[r2SCAN+SOC] Ag3 Au2 La4 Zn3 (space group Fmm2): electronic density of states near the Fermi level (within about 0.4 eV) = 0.694 states/eV per atom
[r2SCAN meta-GGA] Au1 In1 Zr1 (space group F-43m): E_f = -0.6 eV/atom
[DFT (PBEsol)] Ag2 S2 Se1 Si1 Te1 Zn1 (space group Cm): GH = 18.43 GPa, polycrystalline Young's modulus (Hill) = 50.09 GPa, Γ-point frequency of the computational cell's topmost phonon branch = 442.9 cm-1, Ag₂ZnSiS₂Te₂–Ag₂ZnSiS₂Se₂ mixing energy (Fmm2 endmembers as reference) = -2.090 meV per atom, νH = 0.359, vL (polycrystal) = 3.996 km/s
[r2SCAN meta-GGA] BaB2HfO6 (space group R-3), +2% uniaxial strain along [11-20]: lowest zone-center optical phonon frequency (negative if imaginary) = 76.53 cm-1
[HSE06 hybrid DFT] Ta2NbRu (space group P4/mmm), -1.5% biaxial strain in the (100) plane (remark: without LO-TO splitting): top zone-centre optical mode = 267 cm-1
[r2SCAN+D3(BJ)] Mo2 S2 Se4 W1 (space group Cm), +2.4% [010] uniaxial strain: mean atomic volume = 20 Å3/atom
[r2SCAN meta-GGA] Ta1 V2 (space group P-3m1), keeping the V₂W lattice: average nearest-neighbour interatomic distance = 2.603 angstrom, ⟨dNN⟩ (Ta site, 8-fold coordination) = 2.652 angstrom
[optB88-vdW] Ba3 Ge1 N1 (space group Pm-3m): mean atomic volume = 33 Å3/atom